BaPd2Zn2 (Fddd), neutral Zn vacancy (V_Zn) / r2SCAN / total magnetic moment change ΔM upon vacancy formation 0.00 μB
Co2AlO4(001) (Imma) / r2SCAN / specific surface energy 1.70 J m-2
Y15WPt16P16 (Fmm2), without spin polarization / r2SCAN / enthalpy of formation -1.40 eV per atom
Y2Cu2O5 (Pna21), (101) surface / r2SCAN+U (remark: may be polar) / specific surface energy 1.28 J m-2
Nb3GeN (Cmcm) / r2SCAN / calculated VBM–CBM gap 0.00 eV
Rb2Cd2O3 (P21/c) / r2SCAN / modulus of rigidity 18 GPa / Young modulus 48 GPa
indium orthoniobate (P2/c) / PBE0 / calculated VBM–CBM gap 5.63 eV
Ti3RuO8 (Immm) / r2SCAN+rVV10 / atomic volume 10.4 Å3/atom
GeV3O9 (Cc), (010) surface / r2SCAN+U / E_ads (NH3, metal/metalloid ion site) -2.17 eV
6H-barium ruthenium trioxide (P63/mmc) / r2SCAN / elongation of the equilibrium morphology 1.27 / equilibrium crystal shape (ECS) flatness 1 / dominant facet family's share of the equilibrium crystal shape (ECS) area 71 % / weighted surface energy of the Wulff shape 1.08 J m-2 / energy of formation for a particle 5 nanometres in size -1.929 eV per atom / sphericity of the Wulff shape 0.94
TaMn2 (P63/mmc) / r2SCAN / density 11.30 g cm⁻³ / energy relative to competing phases -8 meV per atom / cohesive energy (E_coh) 4.90 eV per atom / DOS at the Fermi level 0.78 per eV per atom
Ba9Y2Si6O24 (R-3) / an optimally tuned hybrid (PBE-based) / short-range HFX fraction α_SR (tuned) 32.2 % / spread of the Wannier function used for tuning 1.06 Å²
Zr7Pt3 (P63mc), (10-11) surface / r2SCAN / specific surface energy 1.78 J m-2
LiDy4S5 (I4/m) / r2SCAN+rVV10 / bulk modulus B 92 GPa
ordered Hf0.75Ti0.25N(01-15) (R-3m) / r2SCAN / WF 3.03 eV
CaBi3O6(100) (C2/c) / band alignment in G0W0 (on r2SCAN's bands) / ionisation potential of the most stable crystal face from one-shot GW 4.75 eV / G0W0 electron affinity 2.53 eV